{"compound": "K2Nd2PaSe6", "space_group": "C2/m", "method": "r2SCAN+rVV10", "electrons per atom (filled shells, Se 4p)": 4.7, "band centre from the valence band top (filled shells, Se 4p) [eV]": -2.98}
{"compound": "K3Sm3HfS8", "space_group": "R-3m", "method": "r2SCAN+rVV10", "electrons per atom (filled shells, K 3p)": 6.0, "band centre from the valence band top (filled shells, K 3p) [eV]": -12.69, "electrons per atom (filled shells, Sm 5d)": 1.8, "electrons per atom (filled shells, Hf 5d)": 2.5, "electrons per atom (filled shells, S 3p)": 4.9, "band centre from the valence band top (filled shells, S 3p) [eV]": -1.54}
{"compound": "CsTi2Cl7", "space_group": "P21/m", "method": "r2SCAN+U+rVV10", "electrons per atom (filled shells, Cs 5p)": 6.0, "band centre from the valence band top (filled shells, Cs 5p) [eV]": -7.19, "electrons per atom (filled shells, Ti 3d)": 2.4, "band centre from the valence band top (filled shells, Ti 3d) [eV]": -2.38, "electrons per atom (filled shells, Cl 3p)": 5.5, "band centre from the valence band top (filled shells, Cl 3p) [eV]": -2.99}
{"compound": "C5H13N3O3", "space_group": "P-1", "method": "r2SCAN+rVV10", "electrons per atom (filled shells, N 2p)": 3.3, "band centre from the valence band top (filled shells, N 2p) [eV]": -5.76}